Calculated properties

When the (101) surface of Y3CuZn2 (P4/mmm) (9.9 Å film) is calculated with DFT-HSE06, the vacuum work function is 3.33 eV. When Hf₃Zr₅In₂Bi₂ (No. 44) is calculated with DFT-PBEsol, the V/N is 22.1 A^3/atom. We ran DFT-PBEsol on the Vac_Cs⁰ defect in cubic CsFeF₃ (35-atom host supercell, chemical potentials taken from the elemental phases) and found that its ΔEf is 2.33 eV. We ran DFT-r2SCAN on the (001) BaSn₂O₃ surface (No. 74) (t_film = 15.4 Å) and found that its surface energy σ is 0.27 J/m^2. We ran DFT-PBEsol on the (100) beta-zirconium monosilicide surface (No. 63) (t_film = 11.2 Å) and found that its vacuum work function is 3.99 eV. We ran DFT-r2SCAN on the (010) GaAl₂As₃ surface (No. 31) (t_film = 12.1 Å) and found that its ionization energy is 5.37 eV. We ran vdW-DF-cx on the Ni_Fe defect in Ta₄FeP (No. 124) (site fraction 1/4) and found that its density of states N(E) averaged over approximately EF ± 0.4 eV is 0.794 states/eV per atom. When the P_Ge defect (next to 1 Ge and 3 Sn) in Sn₅Ge₇ (No. 143) (site fraction 1/21) is calculated with DFT (LDA), the density of states N(E) averaged over approximately EF ± 0.4 eV is 0.177 states/eV per atom. When calcium scandate (No. 63) is calculated with SevenNet-0 (machine-learned potential), the formation energy per atom is -3.42 eV/atom. When a slab cut parallel to the (001) plane of ZnInGa (thickness t ≈ 12 Å (ordered-cell indices)) is calculated with HSE03, the vacuum work function is 4.05 eV. When the (110) surface of Ru (Fm-3m) (16.0 Å film) is calculated with DFT-PBEsol, the density of states N(E) averaged over approximately EF ± 0.2 eV is 1.148 states/eV per atom. We ran GAM on a slab cut parallel to the (001) plane of MgIn₈ (thickness ≈ 10 Å, Al substituted for the outermost In) and found that its vacuum work function is 3.94 eV. We ran DFT-r2SCAN on La₂PdRh (No. 6) and found that its transverse wave speed cT in a polycrystalline solid is 1.473 km s⁻¹ and its Debye temperature from elastic constants is 170.7 K. We ran PET-OMat-S (machine-learned potential) on the (10-10) Rh₂Co surface (No. 164) (t_film = 9.1 Å) and found that its surface energy σ is 2.27 J/m^2. We ran DFT-r2SCAN on a neutral F vacancy in cubic RbNiF3 (Pm-3m) (30-atom cell) and found that its total magnetization of the cell is 1 μ_B and its largest atomic spin magnetic moment is 1.723 μ_B. When Cd₁₀S₂Te₃Se₅ (No. 6) is calculated with DFT-PBEsol, the formation energy per atom is -0.49 eV/atom.